Simulation summary

[PET-OMat-S (machine-learned potential)] Hf3VWC5 [R3m]: lowest zone-center optical phonon frequency (negative if imaginary) = 73.92 cm-1
[rVV10] Ga4TeSeS2 [P3m1, #156], +1% equibiaxial strain in (0001): a = 3.880 Å, c-axis lattice parameter = 15.79 Å, density = 4.433 g/cc, nearest-neighbor distance averaged over all atoms = 2.488 Å, smallest first-neighbour distance of sulfur = 2.442 Å, maximum first-shell S–neighbour separation r_max = 2.446 Å
[DFT-PBE] AuCu9Ga2 [P3m1, #156]: V/N = 13.5 Å³/atom
[GLLB-SC] MoSeTe [P-6m2, #187], -1.5% equibiaxial strain in (0001): computed E_gap = 0.64 eV
[PET-MAD-S 1.6 (machine-learned potential)] Cu6TeSe5 [P3m1, #156], +2% equibiaxial strain in (0001): V/N = 21.1 Å³/atom
[PET-OMat-S (machine-learned potential)] Ru2PtNi [P3m1]: Hill-averaged shear modulus G_H = 97.72 GPa, Young's modulus (Voigt–Reuss–Hill average) = 259.2 GPa, c11 = 413.4 GPa, c12 = 178.1 GPa, c13 = 159.1 GPa, c33 = 421.8 GPa
[DFT-r2SCAN] RbKNb2O6 [P4/mmm, #123], -1.6% uniaxial strain parallel to [001]: average lateral strain = 0.280 %
[DFT-PBEsol] RbGaO2 [Fd-3m, #227], +1% equibiaxial strain in (001): strain energy per atom = 0.393 meV atom⁻¹